Calculated properties

We ran PBEsol on Mg4STe3 [Pmn21] and found that its elastic Debye temperature θ_D is 201.9 K.
We ran PBEsol on TiRhAl2 [#187] and found that its elastic Debye temperature θ_D is 491.3 K.